First-principles data

crystal	space group	case	method	remark	result	expt.
MgCdS₂ (magnesium cadmium sulfide)	P4̄m2	-	HSE06	-	calculated direct band gap 3.142 eV; polycrystalline shear modulus in the Voigt-Reuss-Hill approximation 19.79 GPa; modulus of elasticity (Hill average) 53.42 GPa; single-crystal elastic constant C11 92.91 GPa; single-crystal elastic constant C12 34.45 GPa; single-crystal elastic constant C13 51.72 GPa	-
Nb4MoGe3	I4/mcm	-	r2SCAN	-	density of electronic states g(E) within roughly 0.4 eV on either side of the Fermi level 0.555 states/eV per atom; polycrystalline shear modulus in the Voigt-Reuss-Hill approximation 106.0 GPa; modulus of elasticity (Hill average) 270.4 GPa; single-crystal elastic constant C11 368.0 GPa; single-crystal elastic constant C12 141.3 GPa; single-crystal elastic constant C13 107.8 GPa	-
Cd2Hg3ZnS6	Cm	-	MACE-MPA-0+D3(BJ) (machine-learned potential)	-	formation energy per atom -0.5 eV per atom	-
Hg₃TeSe₂	Cmc2₁	under uniaxial strain of -3% in the [001] direction	GAM	-	volume per atom 35 Å³/atom	-
bridgmanite (MgSiO₃)	-	-	SG4	-	θ_D^el 1049 K	Debye temperature 1094 K (perovskite, from elastic constants, from room-temperature mean sound velocity)
InSnSb (indium tin antimonide)	I4mm	-	RPA@r2SCAN	doubtful: it includes the strain energy of another functional's geometry	formation energy per atom 0.1 eV per atom	-
beta-acetonitrile (C2H3N)	Cmc21	-	M06	-	calculated electronic band gap 9.0 eV	-
t-Se	-	under uniaxial strain of +4.5% in the [112̄0] direction	r2SCAN+D3(BJ)	doubtful	cell length a 4.300 Å	unstrained Se (γ, P3121): a = 4.36, c = 4.96 Å